Calculated properties

Formula  System  Method  Remark  Charge-state transition level (1+/1-) under the CBM [eV]
F on O's site in amorphous Ga-Zn oxide (Ga:Zn = 2:1)  at an O site originally bonded to Ga at 1.89 Å, Ga at 1.93 Å, Ga at 1.96 Å  HSE06 (relaxed in HSE06)  a learned potential made the glass; not checked against measurements; one site in one model; one of its charges may have a lower form; includes a lasting rearrangement of the glass  -0.01